Computed values

Ru_i in amorphous Ta2O5, charge state q = 0, lowest-energy site per supercell, averaged over supercells / r2SCAN+rVV10 on r2SCAN geometries (remark: not checked against measurements; a learned potential made the glass) / formation energy in the Ru-rich limit (bulk Ru reference): 2.38 eV / solution energy referenced to the isolated Ru atom: -4.29 eV
the gas-phase reaction P(NEtMe)3 + NH3 → P(NH2)(NEtMe)2 + HNEtMe / PBE0-D3(BJ) (remark: not checked against measurements) / enthalpy change of the reaction at 298 K: 6.4 kJ mol⁻¹ / ΔrS(298 K, 1 bar): 34 J/(mol K)
gas-phase dissociative ionization e⁻ + FeCpMe(CO) → FeMe(CO) + Cp⁺ + 2 e⁻ / PBE0-D3(BJ)//ωB97X-D3(BJ) (remark: not checked against measurements) / thermodynamic energy threshold E_thr at 0 K: 11.08 eV
polar orthorhombic (Pca21) ZrO2 with Ca on 3.12% of the cation sites and compensating vacancies on 1.56% of the O sites, (001) film at 0% biaxial strain, one quasi-random Zr31CaO63 cell, single domain, axis 1 the long one and 3 along the polarization as counted from fluorite / r2SCAN+rVV10 (remark: not checked against measurements) / effective piezoelectric coefficient d33,f of a clamped film along the film normal: -4.02 pm/V
amorphous HfO2 surface with an OH density of 6.7 nm⁻², reaction [C2H3O2]* + HfCp(NMe2)3 → NMe2* + [C2H3O2]Hf(C5H5)(NMe2)2* (HfCp(NMe2)3 = (cyclopentadienyl)tris(dimethylamido)hafnium) at a full inhibitor layer of acetic acid (bound by AcOH + OH* → C2H3O2* + H2O; 6.7 per nm²), less one molecule per cell,, 1.19 nm² surface unit cell, gas-phase pressure of 10 Pa / transition-state theory on optB88-vdW//r2SCAN+rVV10 (remark: not checked against measurements; one patch of a glass that a learned potential made; the product can fall back, so it assumes a further step that takes 1 s; with estimated vibrations) / log10 of the site-normalised net rate (s⁻¹) at 150 °C, parallel reactions not considered: -32.5 / log10 of the site-normalised net rate (s⁻¹) at 250 °C, parallel reactions not considered: -30.1 / log10 of the site-normalised net rate (s⁻¹) at 350 °C, parallel reactions not considered: -28.5
gas-phase dissociative ionization e⁻ + SnMe2(NH2)2 → SnMe2(NH2)⁺ + NH2 + 2 e⁻ / ωB97M-V//ωB97X-D3(BJ) (remark: not checked against measurements) / thermodynamic energy threshold E_thr at 0 K: 9.41 eV
clean (0001)-oriented α-Al2O3 surface, Si atom (in SiH3; bonded to 3 H, and to O of the surface) of reacted SiH4 (split into SiH3 (on Al and O) and H (on Al)), adsorbed at an areal density of 0.73/nm² / r2SCAN on r2SCAN+rVV10 geometries (remark: other products may be lower) / Bader effective charge of silicon in the ground state: 2.76 e / Bader charge of Si with the core hole (hole charge included): 2.10 e / core-hole-induced increase in the adsorbate's Bader electron count (overestimates CT): 0.51
elementary step CH3CH2CH2CH2* → CH3CH2CH2CH* + H* at the Al/Ir-terminated (110) surface of IrAl / rev-vdW-DF2 (remark: this method missed its lab check) / ETS − EIS, with the adsorbed reactant as initial state: 0.58 eV
silicon (001)-2x1 passivated with chlorine except at the sites involved, reaction CH3* + H* → CH4(g) (recombinative desorption) at the two atoms of one dimer (Si-CH3 and Ge-H), lateral cell size 2.36 nm² / r2SCAN+rVV10 (remark: other bonds change too; the surface rearranged as it relaxed) / zero-point correction to the activation barrier: -0.08 eV / zero-point correction to the reaction energy (to the separated products): 0.01 eV
adsorbed Al(N(CH3)2)2 on the aluminum-terminated (100) surface of RuAl / r2SCAN+rVV10//rev-vdW-DF2 (remark: the same calculation in rev-vdW-DF2 missed its lab check) / E_f (vs. Al(s), CH4(g), NH3(g), H2(g)): 1.97 eV
α-cristobalite SiO2(101) with 4.9 Q3 silanols per nm², etch step (*O)2Si(OH)2 + H2O(g) + H2O(g) → (*O)Si(OH)3 + *OH + H2O(g) (H2O breaking the Si-O back bond, with a second H2O as the proton's relay; once the site has reacted with 1 H2O), A = 1.63 nm² per surface cell / rev-vdW-DF2//r2SCAN+rVV10 (remark: r2SCAN+rVV10 missed its lab check on barriers; a higher saddle may lie on the way) / activation energy from the adsorbed state: 1.26 eV / saddle-point energy relative to the separated reactants: -0.10 eV / barrier for the reverse step, starting from the adsorbed products: 0.68 eV
SnFBr⁺ formation from gas-phase SnF2Br (e⁻ + SnF2Br → SnFBr⁺ + F + 2e⁻) / r2SCAN-D4//ωB97X-D3(BJ) (remark: not checked against measurements) / thermodynamic energy threshold E_thr at 0 K: 12.99 eV